Simulation summary

Si, interstitial N atom, uncharged, spin moment 1 μB per defect, 1e20 defects per cm³, 300 K, single-mode relaxation time approximation / HSE06 (partly with r2SCAN force constants) + T-matrix and Boltzmann transport (remark: the same calculation in r2SCAN missed its lab check; leaves out scattering by the defect's spin or reorientation; from a small supercell, whose images affect the defect strongly) / phonon frequency (below which 50% of the heat is carried) 1.7 THz / phonon mean free path (below which 50% of the heat is carried) 1900 nm